First-principles data

Calculations on Cd5S3Te2 (space group R3m) with DFT (PBEsol) (remark: without LO-TO splitting) yield an ω_max(Γ) of 285 1/cm.
Calculations on the strontium bismuth oxide Sr3Bi2O (space group Cmcm) with SevenNet-0 (machine-learned potential) (remark: without LO-TO splitting) yield an ω_max(Γ) of 335 1/cm.
With DFT (PBEsol), we obtain for In3BiSe (space group P21/m) (remark: without LO-TO splitting) an ω_max(Γ) of 174 1/cm.
With PET-MAD-S 1.6 (machine-learned potential), we obtain for the yttrium palladium silicide YPd2Si (space group P63/mmc) (remark: without LO-TO splitting) an ω_max(Γ) of 294 1/cm.
With PET-OMat-S (machine-learned potential), we obtain for the niobium chromium telluride NbCrTe5 (space group P21/m) (remark: without LO-TO splitting) an ω_max(Γ) of 227 1/cm.
Calculations on the Ca-Ag-Zn compound Ca3Ag2Zn (space group Cmmm) with DFT (PBEsol) (remark: without LO-TO splitting) yield an ω_max(Γ) of 183 1/cm.
With SevenNet-0 (machine-learned potential), we obtain for the calcium ruthenium rhodium oxide Ca2RuRhO6 (space group C2/m) (remark: without LO-TO splitting) an ω_max(Γ) of 532 1/cm.
Calculations on Zr4ZnIn (space group C2/m) with MACE-MPA-0 (machine-learned potential) (remark: without LO-TO splitting) yield an ω_max(Γ) of 164 1/cm.
Calculations on the V-W-Mo compound V6W5Mo (space group Immm) with PET-MAD-S 1.6 (machine-learned potential) (remark: without LO-TO splitting) yield an ω_max(Γ) of 284 1/cm.
With MACE-MPA-0 (machine-learned potential), we obtain for TaTi2SiC4 (space group P3m1) (remark: without LO-TO splitting) an ω_max(Γ) of 594 1/cm.
With DFT-LDA, we obtain for the potassium copper iridium hydride K2CuIrH6 (space group P-3m1) (remark: without LO-TO splitting) an ω_max(Γ) of 1961 1/cm.
Calculations on the W-Cu-Al compound WCu4Al3 (space group P4/mmm) with PET-OMat-S (machine-learned potential) (remark: doubtful: it relaxed to a cell whose proportions differ from the given one's by over 8%; without LO-TO splitting) yield an ω_max(Γ) of 282 1/cm.
With rVV10, we obtain for the cadmium tin oxide CdSn7O8 (space group Pmm2) (remark: without LO-TO splitting) an ω_max(Γ) of 467 1/cm.
With DFT (PBEsol), we obtain for the rubidium potassium osmium oxide RbK2OsO4 (space group I-4m2) (remark: without LO-TO splitting) an ω_max(Γ) of 831 1/cm.
Calculations on Hf2Ga5 (space group P4/mbm) with MACE-MPA-0 (machine-learned potential) (remark: without LO-TO splitting) yield an ω_max(Γ) of 165 1/cm.
Calculations on the Ir-Co-Pt compound Ir2Co4Pt (space group Imm2) with PET-OMat-S (machine-learned potential) (remark: without LO-TO splitting) yield an ω_max(Γ) of 229 1/cm.